Computed values

DFT (r2SCAN) gives tetragonal (P42/nmc) ZrO$_{2}$ doped with Y on 6.25% of the cation sites, with compensating vacancies on 1.56% and uncompensated vacancies on 3.12% of the O sites (stress-free, Zr$_{30}$Y$_{2}$O$_{61}$ SQS supercell, one configuration) (remark: not checked against measurements) a smallest of the three pseudocubic lattice parameters of 5.102 Å, an intermediate-length cell edge in the pseudocubic setting of 5.113 Å and a longest pseudocubic lattice constant of 5.192 Å.
DFT (r2SCAN) predicts that La-substituted Pbca ZrO$_{2}$ (antipolar orthorhombic), La/(all cations) = 18.8%, compensating O vacancy site fraction = 4.69% (stress-free, Zr$_{26}$La$_{6}$O$_{61}$ SQS supercell, one configuration) (remark: not checked against measurements) has a smallest of the three pseudocubic lattice parameters of 5.186 Å, an intermediate-length cell edge in the pseudocubic setting of 5.216 Å and a longest pseudocubic lattice constant of 5.321 Å.
hybrid DFT (HSE06) predicts that In-substituted m-phase Hf$_{0.5}$Zr$_{0.5}$O$_{2}$ (P21/c) with an In cation fraction of 12.5% and a compensating O-vacancy fraction of 3.12% (stress-free, Hf$_{14}$Zr$_{14}$In$_{4}$O$_{62}$ SQS supercell, one configuration) (remark: not checked against measurements) has a smallest of the three pseudocubic lattice parameters of 5.166 Å, an intermediate-length cell edge in the pseudocubic setting of 5.179 Å and a longest pseudocubic lattice constant of 5.326 Å.
DFT (r2SCAN) predicts that the polar Pca2₁ phase of ZrO$_{2}$ with 6.25 cat.% Al and compensating vacancies on 1.56% of O sites (-3% biaxial strain relative to the polar phase's (001) plane, lowest-energy orientation for this phase, one Zr$_{30}$Al$_{2}$O$_{63}$ SQS cell) (remark: not checked against measurements) has a smallest of the three pseudocubic lattice parameters of 4.903 Å, an intermediate-length cell edge in the pseudocubic setting of 5.118 Å and a longest pseudocubic lattice constant of 5.332 Å.
DFT-LDA gives monoclinic P21/c Hf$_{0.5}$Zr$_{0.5}$O$_{2}$ doped with 6.25% Ti on the cation sites (+2% biaxial strain relative to the polar phase's (001) plane, lowest-energy orientation for this phase, one Hf$_{15}$Zr$_{15}$Ti$_{2}$O$_{64}$ SQS cell) (remark: not checked against measurements) a smallest of the three pseudocubic lattice parameters of 5.072 Å, an intermediate-length cell edge in the pseudocubic setting of 5.076 Å and a longest pseudocubic lattice constant of 5.289 Å.
hybrid DFT (HSE06) predicts that the tetragonal (P42/nmc) phase of Hf$_{0.5}$Zr$_{0.5}$O$_{2}$ with cation-site V on 12.5% of cation sites and anion-site N on 6.25% of anion sites (stress-free, Hf$_{14}$Zr$_{14}$V$_{4}$O$_{60}$N$_{4}$ SQS supercell, one configuration) (remark: not checked against measurements; the tetragonal cell is distorted, and is tetragonal only on average) has a smallest of the three pseudocubic lattice parameters of 5.047 Å, an intermediate-length cell edge in the pseudocubic setting of 5.054 Å and a longest pseudocubic lattice constant of 5.253 Å.
DFT (r2SCAN) predicts that the tetragonal (P42/nmc) phase of HfO$_{2}$ with cation-site Y on 12.5% of cation sites and anion-site F on 6.25% of anion sites (stress-free, Hf$_{28}$Y$_{4}$O$_{60}$F$_{4}$ SQS supercell, one configuration) (remark: not checked against measurements; the tetragonal cell is distorted, and is tetragonal only on average) has a smallest of the three pseudocubic lattice parameters of 5.104 Å, an intermediate-length cell edge in the pseudocubic setting of 5.121 Å and a longest pseudocubic lattice constant of 5.254 Å.
DFT-LDA predicts that monoclinic (P21/c) Hf0.5Zr0.5O2 with La on 3.12% of the cation sites and Ta on 3.12% of the cation sites (stress-free, one quasi-random Hf15Zr15LaTaO64 cell) (remark: not checked against measurements) has a smallest of the three pseudocubic lattice parameters of 5.082 Å, an intermediate-length cell edge in the pseudocubic setting of 5.177 Å and a longest pseudocubic lattice constant of 5.227 Å.
DFT-LDA gives monoclinic (P21/c) HfO2 with Y on 6.25% of the cation sites and compensating vacancies on 1.56% of the O sites (clamped to the polar phase's (001) plane at -3% biaxial strain, in its own lowest orientation, one quasi-random Hf30Y2O63 cell) (remark: not checked against measurements) a smallest of the three pseudocubic lattice parameters of 4.843 Å, an intermediate-length cell edge in the pseudocubic setting of 5.038 Å and a longest pseudocubic lattice constant of 5.352 Å.
DFT (PBEsol) gives Al-Nb co-doped m-HfO$_{2}$ (P21/c), 6.25 cat% Al and 6.25 cat% Nb (0% biaxial strain relative to the polar phase's (001) plane, lowest-energy orientation for this phase, one Hf$_{28}$Al$_{2}$Nb$_{2}$O$_{64}$ SQS cell) (remark: not checked against measurements) a smallest of the three pseudocubic lattice parameters of 4.980 Å, an intermediate-length cell edge in the pseudocubic setting of 5.230 Å and a longest pseudocubic lattice constant of 5.231 Å.
DFT-LDA gives tetragonal (P42/nmc) Hf$_{0.5}$Zr$_{0.5}$O$_{2}$:La with La at a cation-site fraction of 12.5% and compensating V_O at an O-site fraction of 3.12% (stress-free, Hf$_{14}$Zr$_{14}$La$_{4}$O$_{62}$ SQS supercell, one configuration) (remark: not checked against measurements; the tetragonal cell is distorted, and is tetragonal only on average) a smallest of the three pseudocubic lattice parameters of 5.107 Å, an intermediate-length cell edge in the pseudocubic setting of 5.112 Å and a longest pseudocubic lattice constant of 5.122 Å.
DFT (r2SCAN) predicts that HfO$_{2}$ in the P21/c phase with Zr/(total cations) = 50% and the dopants filling adjacent cation sheets one at a time perpendicular to the polar cell's a axis (fully relaxed Hf$_{16}$Zr$_{16}$O$_{64}$ supercell) has a smallest of the three pseudocubic lattice parameters of 5.133 Å, an intermediate-length cell edge in the pseudocubic setting of 5.204 Å and a longest pseudocubic lattice constant of 5.312 Å.
r2SCAN+rVV10 gives antipolar orthorhombic (Pbca) HfO2 with Ce on 6.25% of the cation sites (clamped to the polar phase's (001) plane at 0% biaxial strain, in its own lowest orientation, one quasi-random Hf30Ce2O64 cell) (remark: not checked against measurements) a smallest of the three pseudocubic lattice parameters of 5.027 Å, an intermediate-length cell edge in the pseudocubic setting of 5.046 Å and a longest pseudocubic lattice constant of 5.252 Å.
r2SCAN+rVV10 gives tetragonal (P42/nmc) ZrO2 with Er on 6.25% of the cation sites and compensating vacancies on 1.56% of the O sites (stress-free, one quasi-random Zr30Er2O63 cell) (remark: not checked against measurements) a smallest of the three pseudocubic lattice parameters of 5.096 Å, an intermediate-length cell edge in the pseudocubic setting of 5.101 Å and a longest pseudocubic lattice constant of 5.180 Å.
hybrid DFT (HSE06) gives Ti-doped tetragonal ZrO$_{2}$ (P42/nmc) with 37.5% of the cation sites substituted (stress-free, Zr$_{20}$Ti$_{12}$O$_{64}$ SQS supercell, one configuration) (remark: not checked against measurements; the tetragonal cell is distorted, and is tetragonal only on average) a smallest of the three pseudocubic lattice parameters of 4.950 Å, an intermediate-length cell edge in the pseudocubic setting of 5.001 Å and a longest pseudocubic lattice constant of 5.288 Å.
DFT-LDA predicts that Sc-substituted Pbca ZrO$_{2}$ (antipolar orthorhombic), Sc/(all cations) = 6.25%, compensating O vacancy site fraction = 1.56% (-3% biaxial strain relative to the polar phase's (111) plane, lowest-energy orientation for this phase, one Zr$_{30}$Sc$_{2}$O$_{63}$ SQS cell) (remark: not checked against measurements) has a smallest of the three pseudocubic lattice parameters of 4.943 Å, an intermediate-length cell edge in the pseudocubic setting of 4.989 Å and a longest pseudocubic lattice constant of 5.139 Å.